Within r2SCAN-D4/SMD//B3LYP-D4, the aqueous oxidation of the Si-Si bond of Si(OH)2-Si on an edge of a ten-atom cage cut from silicon and capped with H, as on a (100) face (a cluster model of silicon) by ClO⁻ (3 further explicit waters, etchant at 1 mol/L, one-step oxidation) (remark: this method missed its lab check) is found to have a ΔGRC relative to isolated reactants (T = 25 °C) of 4.4 kJ mol⁻¹, a Gibbs energy of the transition state relative to the separated reactants (2 Si-O bonds form, Si-Si breaks and O-Cl breaks, 25 °C) of 27.9 kJ/mol and a G_rel of the product complex (25 °C, reference: infinitely separated reactants) of -479.6 kJ mol⁻¹.